| compound | symmetry | case | method | remark | result |
|---|---|---|---|---|---|
| Ru3Ga2Al | Cmmm | - | PBEsol | - | formation energy -0.4 eV per atom |
| Ta2O5 | Pmmn | Zr substituting for Ta, 12.5% Zr | r2SCAN | - | a-axis lattice constant 3.856 Å; unit-cell edge length b 13.13 Å; c lattice constant 3.886 Å; average distance from the dopant site to its 6 nearest neighbors 2.086 Å; relative change in mean atomic volume 1.741 % |
| Zr$_{3}$Ta$_{2}$AlC$_{2}$ | P3m1 | (11$\bar{2}$0) facet, 6.3 Å thick film | PBEsol | - | E$_{surf}$ 2.5 J/m2 |
| TiNb$_{5}$Mo$_{6}$ | Immm | - | PET-MAD-S 1.6 (machine-learned potential) | - | formation energy -0.1 eV per atom |
| Mn3VCr3Ru | Pmmm | - | AM05 | doubtful: it includes the strain energy of another functional's geometry | formation energy 0.0 eV per atom |
| CsPb$_{2}$F$_{5}$ | I4/mmm | - | r2SCAN+rVV10 | - | formation energy -2.7 eV per atom |
| Sc2Ge2Te5 | Cm | (010) surface, 5.8 Å film | r2SCAN | - | E$_{surf}$ 0.2 J/m2 |
| GeAs$_{2}$ | - | 2D sheet | PBEsol | - | electron affinity (EA) 4.0 eV |
| LuGaB$_{2}$O$_{5}$N | P1 | pair arrangement: intermediate | r2SCAN+D3(BJ)-ATM | - | total magnetization of the cell 2 μB; largest local spin magnetic moment μ$_{spin}$ 0.513 μB |
| ZrPdGe | P2$_{1}$/m | (010) facet, 3.9 Å thick film | PBEsol | doubtful: the gap is so narrow that the bands may be crossed or inverted | theoretical direct band gap 0.159 eV |
| CsGdTe$_{4}$ | P4/nbm | (100) facet, 10.2 Å thick film | HSE06 | - | net magnetic moment μ 1.2 μB/atom |
| In3GaSe3S | Pmc21 | sheet, 2 layers | HSE06+D3 | - | theoretical direct band gap 2.031 eV |
| PuCl$_{3}$ | P6$_{3}$/m | - | optPBE-vdW | - | largest local spin magnetic moment μ$_{spin}$ 4.999 μB |
| Ti2TaMoAl8 | Pm | - | PBEsol | - | atomic volume 15 A^3/atom |
| CaGeO$_{3}$ wollastonite | P$\bar{1}$ | Bi replacing Ge (Bi$_{\mathrm{Ge}}$) (site 2 of 3), sublattice concentration 1/6 | r2SCAN | - | total magnetization of the cell 1 μB; largest local spin magnetic moment μ$_{spin}$ 0.428 μB |
| Fe$_{2}$CoB$_{2}$ | P4/mbm | (101) facet, 6.3 Å thick film | BEEF-vdW | - | average DOS within approximately ±0.2 eV of the Fermi level 0.871 states/eV per atom; spin polarization around the Fermi energy -35.46 %; largest local spin magnetic moment μ$_{spin}$ 2.311 μB |